compound & space group & system & functional & result \\
\hline
Ta2Rh3 & Fdd2 & (010) surface, 6.6 Å film & HSE12s & calculated band gap 0.00 eV \\
MgCdZn2Se2S2 & Cm & - & GGA-PBEsol & mean distance from S to its 4 nearest neighbours 2.417 Å; mean distance from Se to its 4 nearest neighbours 2.517 Å \\
Al3N4Ti & I4/mmm & (1 0 0) face, 6.2 Å thick film & HSE06 hybrid DFT & work function 1.84 eV \\
CuRh4Zr5 & P4/mmm & (1 1 0) face, 4.6 Å thick film & r2SCAN meta-GGA & density of states within about 0.2 eV of the Fermi level 0.801 states/eV per atom \\